Task: estimate the HSE06 result for NaLi2PO4 (I-42m, #121).
Answer: theoretical direct gap E_g^dir 8.07 eV, density ρ 2.64 g/cc and energy relative to competing phases 8 meV/atom
As measured, NaLi2PO4 (nalipoite, Pnma) has a density of 2.58 g/cm³ (single crystal).

Q: What does HSE06 give for IrMo2Te4I3 (P312)?
A: The theoretical direct gap E_g^dir is 1.42 eV.